At the DD-RSH-CAM, as a correction to r²SCAN level, a (100) slab of Pb$_3$(PO$_4$)$_2$ (lead phosphate) (C2/c) shows an electron affinity by DD-RSH-CAM of 1.14 eV and an ionisation energy by DD-RSH-CAM at the most stable face of 7.06 eV.
At the DD-RSH-CAM, as a correction to r²SCAN+rVV10 level, ZnBeSi$_2$N$_4$(010) (Pc) shows an electron affinity by DD-RSH-CAM of 0.88 eV and an ionisation energy by DD-RSH-CAM at the most stable face of 7.74 eV.
At the DD-RSH-CAM, as a correction to r²SCAN+rVV10 level, the (101) surface of Ag2GaBSe4 (I-4) (remark: from the mean of two faces 0.4 eV apart) shows an electron affinity by DD-RSH-CAM of 3.73 eV and an ionisation energy by DD-RSH-CAM at the most stable face of 6.08 eV.
At the DD-RSH-CAM, as a correction to r²SCAN level, the (110) surface of MgGeAs2 (I-42d) shows an electron affinity by DD-RSH-CAM of 3.73 eV and an ionisation energy by DD-RSH-CAM at the most stable face of 5.42 eV.
At the DD-RSH-CAM, as a correction to r²SCAN level, MgAl$_2$GeN$_4$(110) (I-42m) (remark: from the mean of two faces 0.8 eV apart) shows an electron affinity by DD-RSH-CAM of 1.66 eV and an ionisation energy by DD-RSH-CAM at the most stable face of 7.16 eV.
According to DD-RSH-CAM, as a correction to r²SCAN, MgCdGe$_2$P$_4$(110) (I-4) has an electron affinity by DD-RSH-CAM of 3.51 eV and an ionisation energy by DD-RSH-CAM at the most stable face of 5.75 eV.